trigonal Ca2YS3 in P-3m1, +1.5% uniaxial deformation along [0001]
functional: r2SCAN
lattice parameter a: 3.946 Å
c: 9.959 Å
ρ_calc: 3.280 g cm⁻³
average nearest-neighbour interatomic distance: 2.807 Å
minimum first-shell distance around S: 2.792 Å
longest center-to-vertex distance in the S coordination polyhedron: 2.843 Å

tetragonal CsKH2I4 in I422
functional: r2SCAN
lattice parameter a: 8.251 Å
c: 9.280 Å
ρ_calc: 3.583 g cm⁻³
average nearest-neighbour interatomic distance: 2.400 Å

tetragonal Sc3RuPt2 in P4/mmm
functional: r2SCAN
lattice parameter a: 3.305 Å
c: 9.411 Å
ρ_calc: 10.12 g cm⁻³
average nearest-neighbour interatomic distance: 2.795 Å
average nearest-neighbor distance around Sc (CN = 8): 2.815 Å

triclinic TaMo5 in P-1
functional: r2SCAN
lattice parameter a: 4.490 Å
b-axis length: 5.268 Å
c: 5.262 Å
ρ_calc: 11.45 g cm⁻³
average nearest-neighbour interatomic distance: 2.732 Å
average nearest-neighbor distance around Ta (CN = 8): 2.760 Å